DFT (PBEsol) run on Au2GeSb in #59 finished: lowest optical-branch frequency at the BZ center (negative for an imaginary mode) = 24.55 cm⁻¹
SevenNet-l3i5 (machine-learned potential) run on Cu4GaPt in #164 finished: lowest optical-branch frequency at the BZ center (negative for an imaginary mode) = 71.51 cm⁻¹
DFT (PBEsol) run on Pt4Cu3Al in C2/m (remark: doubtful: it relaxed to a cell whose proportions differ from the given one's by over 8%) finished: lowest optical-branch frequency at the BZ center (negative for an imaginary mode) = 83.66 cm⁻¹
r2SCAN meta-GGA run on CrMoNb6 in #139 finished: lowest optical-branch frequency at the BZ center (negative for an imaginary mode) = 115.3 cm⁻¹
MACE-MPA-0 (machine-learned potential) run on CoCu3In6 in P3m1 finished: lowest optical-branch frequency at the BZ center (negative for an imaginary mode) = 44.77 cm⁻¹
DFT (PBEsol) run on AsFrLi2 in #59 finished: lowest optical-branch frequency at the BZ center (negative for an imaginary mode) = 27.27 cm⁻¹
DFT (PBEsol) run on GeRu2Sn in #123 finished: lowest optical-branch frequency at the BZ center (negative for an imaginary mode) = 106.0 cm⁻¹
DFT (PBEsol) run on LuPo2Tl in #166 finished: lowest optical-branch frequency at the BZ center (negative for an imaginary mode) = 42.79 cm⁻¹
bond-order (force field) run on Cd3Te4Zn in #26 finished: lowest optical-branch frequency at the BZ center (negative for an imaginary mode) = 34.22 cm⁻¹
SevenNet-l3i5+D3(BJ) (machine-learned potential) run on InSbSeTe2 in #166 finished: lowest optical-branch frequency at the BZ center (negative for an imaginary mode) = 24.64 cm⁻¹
PET-OMat-S (machine-learned potential) run on FeIr2Rh in I4/mmm finished: lowest optical-branch frequency at the BZ center (negative for an imaginary mode) = 135.3 cm⁻¹
DFT (PBEsol) run on Mg6NSi2 in #225 finished: lowest optical-branch frequency at the BZ center (negative for an imaginary mode) = 49.19 cm⁻¹
DFT (PBEsol) run on CdPb2Te3 in #71 finished: lowest optical-branch frequency at the BZ center (negative for an imaginary mode) = -31.66 cm⁻¹
DFT (PBEsol) run on GaRhSb in #216 finished: lowest optical-branch frequency at the BZ center (negative for an imaginary mode) = 144.0 cm⁻¹
PET-OMAD-S (machine-learned potential) run on C2Ge7Sn in #119 finished: lowest optical-branch frequency at the BZ center (negative for an imaginary mode) = 52.83 cm⁻¹
DFT (PBEsol) run on NiPd2Te6 in #162 finished: lowest optical-branch frequency at the BZ center (negative for an imaginary mode) = 75.75 cm⁻¹
DFT (PBEsol) run on Si2Ta2V in #127 finished: lowest optical-branch frequency at the BZ center (negative for an imaginary mode) = 80.55 cm⁻¹
DFT (PBEsol) run on Cu4Sc3Si2 in #189 finished: lowest optical-branch frequency at the BZ center (negative for an imaginary mode) = 132.1 cm⁻¹
DFT (PBEsol) run on HfNiY in #129 finished: lowest optical-branch frequency at the BZ center (negative for an imaginary mode) = 79.99 cm⁻¹
PET-OMat-S (machine-learned potential) run on IrCoGa2 in P4/mmm finished: lowest optical-branch frequency at the BZ center (negative for an imaginary mode) = 99.76 cm⁻¹
DFT (PBEsol) run on InS4Se4Ta4 in #216 finished: lowest optical-branch frequency at the BZ center (negative for an imaginary mode) = -75.68 cm⁻¹
SevenNet-l3i5 (machine-learned potential) run on LaNO2Sc2 in #164 finished: lowest optical-branch frequency at the BZ center (negative for an imaginary mode) = 85.14 cm⁻¹
PET-OMat-S (machine-learned potential) run on Al2Co3Mo in #123 finished: lowest optical-branch frequency at the BZ center (negative for an imaginary mode) = 140.5 cm⁻¹
PET-OMat-S (machine-learned potential) run on PtRh4Ti5 in #123 finished: lowest optical-branch frequency at the BZ center (negative for an imaginary mode) = 42.52 cm⁻¹